Simulation summary

Be14 Ni3 Sc2 [R-3m, #166] was studied in PBE, where its net magnetic moment μ equals 0.0 μB/atom.

Within DD-r2SCANH with spin-orbit coupling, MgIn2S4 (magnesium thioindate) [P-3m1, #164] is found to have a computed bandgap energy of 2.6 eV.

Within r2SCAN, ScCo3B2 [P6/mmm] (no spin) is found to have a modulus of rigidity (G) of 139 GPa and a Young's modulus of 350 GPa.

Within HSE06, Ba1 Br1 O2 Tl1 [Cmcm, #63] is found to have a net magnetic moment μ of 0.0 μB/atom.

Eu2 N4 Sc1 Ta1 [P2/m, #10] was studied in r2SCAN, where its B0 equals 182 GPa.

Cr1 Mn3 Na2 P3 [C2/c, #15] was studied in r2SCAN, where its formation energy equals -0.6 eV/atom.

Within HSE06 under pressure (with r2SCAN+rVV10's cells and pressures), anticotunnite dicesium selenide is found to have a HSE06 band gap volume deformation potential of -2.89 eV and a derivative of the minimum direct HSE06 bandgap with respect to ln V of -3.80 eV.

Cr2CCl2 [P-3m1] was studied in r2SCAN+U, where its D_calc equals 3.99 g/cc.